TaMoSe4, sheet, -1.5% uniaxial strain in its plane, at right angles to a shortest lattice vector; PBE; in-plane transverse strain 0.346 %